Computed values

[r²SCAN] amorphous InGaZnO4 of low density (5.24 g/cm³), Ga atom (bonded to 4 O; 3.91 Å from the defect) at an O vacancy holding two H (charge +2; as one H on metal and a hydroxyl; the missing O was bonded to 2 Ga and 2 Zn; nearest metals Ga at 1.8 Å, Ga at 1.9 Å, Zn at 2.6 Å, Zn at 3.4 Å and Zn at 3.6 Å) (remark: such values missed their lab check; a learned potential made the glass; includes a lasting rearrangement of the glass): ⁷¹Ga quadrupole coupling constant (C_Q) = 17.2 MHz, asymmetry parameter η of the electric field gradient tensor = 0.40